* InGaZnO4 quenched into the amorphous state at 3 K ps⁻¹, In atom (with a share of the trapped electrons; neighbours O at 2.20, 2.22 and 2.24 Å; nearest metal Zn at 2.96 Å; 3.88 Å from the defect) at interstitial H (charge -1; as a hydroxyl; nearest metals Zn at 2.3 Å, Ga at 2.3 Å, In at 2.5 Å, Ga at 2.8 Å and In at 2.8 Å): DFT (r2SCAN) (remark: a learned potential made the glass; it may ionize in a larger cell; metals trap two of the electrons, and in HSE06 such forms are almost never as stable as charge +1) increase in s-electron count within the atomic sphere relative to the same atom without the defect 0.27